Simulation summary

Crystal; Symmetry; Functional; Result; experimental value
monoclinic Cs₂Cu₂F₆Ni; No. 12; r²SCAN+U shifted to the HSE06 gap; "long-wavelength refractive index 1.66; optical dielectric constant 2.75; index of refraction at 589 nm 1.69; optical anisotropy Δn in the long-wavelength limit 0.117; refractive-index anisotropy at 589 nm 0.145; constringence 23"; -
K2HgSnS4; C2; r²SCAN+rVV10 shifted to the HSE06 gap; "long-wavelength refractive index 2.21; optical dielectric constant 4.89; index of refraction at 589 nm 2.33; optical anisotropy Δn in the long-wavelength limit 0.246; refractive-index anisotropy at 589 nm 0.268; constringence 13"; -
trigonal CsF₆HgRh; No. 149; r²SCAN shifted to the HSE06 gap; "long-wavelength refractive index 1.58; optical dielectric constant 2.50; index of refraction at 589 nm 1.61; optical anisotropy Δn in the long-wavelength limit 0.090; refractive-index anisotropy at 589 nm 0.115; constringence 22"; -
Mn3Rh2Se8; C2/m; r²SCAN shifted to the HSE06 gap; "long-wavelength refractive index 4.17; optical dielectric constant 17.4; index of refraction at 589 nm 3.57; optical anisotropy Δn in the long-wavelength limit 0.746; refractive-index anisotropy at 589 nm 0.469; direct optical absorption onset E_onset at 1 μm⁻¹ 0.80 eV"; -
triclinic C₂Ce₅Cl₉; No. 2; r²SCAN+U shifted to the HSE06 gap; "long-wavelength refractive index 2.19; optical dielectric constant 4.81; index of refraction at 589 nm 2.40; optical anisotropy Δn in the long-wavelength limit 0.186; refractive-index anisotropy at 589 nm 0.325; direct optical absorption onset E_onset at 1 μm⁻¹ 2.44 eV"; -
YMnInTe3; Pnma; r²SCAN+rVV10 shifted to the HSE06 gap; "long-wavelength refractive index 3.12; optical dielectric constant 9.75; index of refraction at 589 nm 3.93; optical anisotropy Δn in the long-wavelength limit 0.099; refractive-index anisotropy at 589 nm 0.286; direct optical absorption onset E_onset at 1 μm⁻¹ 1.69 eV"; -
cubic Cl₂Hg₃Se₂; No. 199; r²SCAN+rVV10 shifted to the HSE06 gap; "long-wavelength refractive index 2.40; optical dielectric constant 5.74; index of refraction at 589 nm 2.54; constringence 12; direct optical absorption onset E_onset at 1 μm⁻¹ 3.24 eV; theoretical E_onset − E_g 0.35 eV"; -
cubic F₆Fr₂GdNa; No. 225; r²SCAN shifted to the HSE06 gap; "long-wavelength refractive index 1.54; optical dielectric constant 2.38; index of refraction at 589 nm 1.55; constringence 86; direct optical absorption onset E_onset at 1 μm⁻¹ 8.47 eV; theoretical E_onset − E_g 0.17 eV"; -
monoclinic LiO₂Y; No. 14; r²SCAN shifted to the HSE06 gap; "long-wavelength refractive index 1.81; optical dielectric constant 3.29; index of refraction at 589 nm 1.84; optical anisotropy Δn in the long-wavelength limit 0.023; refractive-index anisotropy at 589 nm 0.026; constringence 44"; -
CuBSeS; Cc; r²SCAN shifted to the HSE06 gap; "long-wavelength refractive index 2.77; optical dielectric constant 7.69; index of refraction at 589 nm 2.96; optical anisotropy Δn in the long-wavelength limit 0.098; refractive-index anisotropy at 589 nm 0.125; direct optical absorption onset E_onset at 1 μm⁻¹ 3.12 eV"; -
RbBF4; Cmcm; r²SCAN shifted to the HSE06 gap; "long-wavelength refractive index 1.31; optical dielectric constant 1.71; index of refraction at 589 nm 1.31; optical anisotropy Δn in the long-wavelength limit 0.005; refractive-index anisotropy at 589 nm 0.005; constringence 140"; RbBF4 (Pnma): refractive index = 1.333 (at 589 nm)
monoclinic KNaS₂Zn; No. 15; r²SCAN+rVV10 shifted to the HSE06 gap; "long-wavelength refractive index 1.96; optical dielectric constant 3.85; index of refraction at 589 nm 2.03; optical anisotropy Δn in the long-wavelength limit 0.086; refractive-index anisotropy at 589 nm 0.091; constringence 19"; -
hexagonal FeO₃Y; No. 194; r²SCAN+U shifted to the HSE06 gap; "long-wavelength refractive index 2.06; optical dielectric constant 4.24; index of refraction at 589 nm 2.14; optical anisotropy Δn in the long-wavelength limit 0.065; refractive-index anisotropy at 589 nm 0.089; constringence 16"; "FeO3Y (Pnma): size of the birefringence = 0.034 (single crystal, n_a - n_b, light along c, wavelengths 1100-1800 nm; later compensator data somewhat smaller, polarization rotation spectrum)"
NbV3(PO4)6; P1; r²SCAN+U shifted to the HSE06 gap; "long-wavelength refractive index 1.99; optical dielectric constant 3.96; index of refraction at 589 nm 2.66; optical anisotropy Δn in the long-wavelength limit 0.074; refractive-index anisotropy at 589 nm 1.160; direct optical absorption onset E_onset at 1 μm⁻¹ 2.08 eV"; -
orthorhombic Bi₂Dy₄S₉; No. 62; r²SCAN shifted to the HSE06 gap; "long-wavelength refractive index 2.98; optical dielectric constant 8.88; index of refraction at 589 nm 3.39; optical anisotropy Δn in the long-wavelength limit 0.148; refractive-index anisotropy at 589 nm 0.235; direct optical absorption onset E_onset at 1 μm⁻¹ 2.08 eV"; -
orthorhombic Li₂O₄PbTi; No. 31; r²SCAN shifted to the HSE06 gap; "long-wavelength refractive index 2.07; optical dielectric constant 4.27; index of refraction at 589 nm 2.13; optical anisotropy Δn in the long-wavelength limit 0.030; refractive-index anisotropy at 589 nm 0.034; constringence 23"; -
cubic InIrLiNb; No. 216; r²SCAN shifted to the HSE06 gap; "long-wavelength refractive index 4.55; optical dielectric constant 20.7; index of refraction at 589 nm 6.81; direct optical absorption onset E_onset at 1 μm⁻¹ 1.61 eV; theoretical E_onset − E_g 0.51 eV; direct optical absorption onset E_onset at 10 μm⁻¹ 1.83 eV"; -
orthorhombic GaGeKSe₃; No. 63; r²SCAN+rVV10 shifted to the HSE06 gap; "long-wavelength refractive index 2.97; optical dielectric constant 8.80; index of refraction at 589 nm 2.90; optical anisotropy Δn in the long-wavelength limit 0.805; refractive-index anisotropy at 589 nm 0.375; direct optical absorption onset E_onset at 1 μm⁻¹ 1.36 eV"; -
Ca2LaBiO6; R-3; r²SCAN shifted to the HSE06 gap; "long-wavelength refractive index 1.97; optical dielectric constant 3.89; index of refraction at 589 nm 2.03; optical anisotropy Δn in the long-wavelength limit 0.014; refractive-index anisotropy at 589 nm 0.012; constringence 23"; -
Rb3Sc3TiSe8; R-3m; r²SCAN+rVV10 shifted to the HSE06 gap; "long-wavelength refractive index 2.58; optical dielectric constant 6.63; index of refraction at 589 nm 2.84; optical anisotropy Δn in the long-wavelength limit 0.336; refractive-index anisotropy at 589 nm 0.271; direct optical absorption onset E_onset at 1 μm⁻¹ 1.55 eV"; -
monoclinic CdHfK₂Se₄; No. 10; r²SCAN+rVV10 shifted to the HSE06 gap; "long-wavelength refractive index 2.54; optical dielectric constant 6.46; index of refraction at 589 nm 2.82; optical anisotropy Δn in the long-wavelength limit 0.300; refractive-index anisotropy at 589 nm 0.481; direct optical absorption onset E_onset at 1 μm⁻¹ 1.59 eV"; -
monoclinic I₈MgV₃; No. 12; r²SCAN+U+rVV10 shifted to the HSE06 gap; "long-wavelength refractive index 2.10; optical dielectric constant 4.42; index of refraction at 589 nm 2.17; optical anisotropy Δn in the long-wavelength limit 0.065; refractive-index anisotropy at 589 nm 0.077; constringence 23"; -
triclinic C₂₀H₁₀O₁₈Sm₂; No. 2; r²SCAN+rVV10 shifted to the HSE06 gap; "long-wavelength refractive index 1.79; optical dielectric constant 3.22; index of refraction at 589 nm 1.84; optical anisotropy Δn in the long-wavelength limit 0.266; refractive-index anisotropy at 589 nm 0.307; constringence 21"; -
Cr2Ta2O11; R-3m; r²SCAN+rVV10 shifted to the HSE06 gap; "long-wavelength refractive index 2.24; optical dielectric constant 5.00; index of refraction at 589 nm 2.36; optical anisotropy Δn in the long-wavelength limit 0.009; refractive-index anisotropy at 589 nm 0.002; constringence 13"; -
monoclinic NbP₄Rb₅Sr; No. 9; r²SCAN+rVV10 shifted to the HSE06 gap; "long-wavelength refractive index 2.41; optical dielectric constant 5.83; index of refraction at 589 nm 2.95; optical anisotropy Δn in the long-wavelength limit 0.059; refractive-index anisotropy at 589 nm 0.130; direct optical absorption onset E_onset at 1 μm⁻¹ 1.90 eV"; -
Cs4InAsCl12; P4/mmm; r²SCAN+rVV10 shifted to the HSE06 gap; "long-wavelength refractive index 1.84; optical dielectric constant 3.38; index of refraction at 589 nm 2.00; optical anisotropy Δn in the long-wavelength limit 0.021; refractive-index anisotropy at 589 nm 0.341; direct optical absorption onset E_onset at 1 μm⁻¹ 1.84 eV"; -
tetragonal F₄PtRb₂; No. 123; r²SCAN shifted to the HSE06 gap; "long-wavelength refractive index 1.55; optical dielectric constant 2.41; index of refraction at 589 nm 1.57; optical anisotropy Δn in the long-wavelength limit 0.049; refractive-index anisotropy at 589 nm 0.062; constringence 45"; -
monoclinic I₆TiU; No. 12; r²SCAN+U+rVV10 shifted to the HSE06 gap; "long-wavelength refractive index 2.25; optical dielectric constant 5.08; optical anisotropy Δn in the long-wavelength limit 0.361; refractive-index anisotropy at 589 nm 1.154; direct optical absorption onset E_onset at 1 μm⁻¹ 1.42 eV; theoretical E_onset − E_g 0.09 eV"; -
monoclinic CaGeO₅Sn; No. 15; r²SCAN shifted to the HSE06 gap; "long-wavelength refractive index 1.80; optical dielectric constant 3.25; index of refraction at 589 nm 1.83; optical anisotropy Δn in the long-wavelength limit 0.040; refractive-index anisotropy at 589 nm 0.041; constringence 45"; -
trigonal Cd₂Cl₉Cs₃Mg; No. 164; r²SCAN+rVV10 shifted to the HSE06 gap; "long-wavelength refractive index 1.77; optical dielectric constant 3.13; index of refraction at 589 nm 1.80; optical anisotropy Δn in the long-wavelength limit 0.000; refractive-index anisotropy at 589 nm 0.001; constringence 37"; -
tetragonal AcNb₂O₇Tl; No. 123; r²SCAN shifted to the HSE06 gap; "long-wavelength refractive index 2.12; optical dielectric constant 4.50; index of refraction at 589 nm 2.18; optical anisotropy Δn in the long-wavelength limit 0.049; refractive-index anisotropy at 589 nm 0.046; constringence 28"; -
triclinic C₁₂H₁₂Eu₂O₁₆; No. 2; r²SCAN+rVV10 shifted to the HSE06 gap; "long-wavelength refractive index 1.69; optical dielectric constant 2.84; index of refraction at 589 nm 1.74; optical anisotropy Δn in the long-wavelength limit 0.192; refractive-index anisotropy at 589 nm 0.236; constringence 10"; -